compound, case, functional, remark, "log₁₀ of the first-order rate constant for reaction from the adsorbed state, in s⁻¹, at 300 °C", "log₁₀ of the first-order rate constant for reaction from the adsorbed state, in s⁻¹, at 400 °C"
"alpha-cristobalite SiO₂ (101) surface, single silanol coverage 4.9 /nm²", "reaction O-Fe(C5H5)* + H2S → O-Fe(SH)* + CpH (co-reactant's ligand exchange; following O-H* + FeCp2 → O-Fe(C5H5)* + CpH; the grafted Fe is bonded to one O and one OH of the surface), 1.63 nm² cell", transition-state theory on rev-vdW-DF2//r²SCAN+rVV10, r2SCAN+rVV10 missed its lab check on barriers; the products lie above the transition state, 8.4, 9.1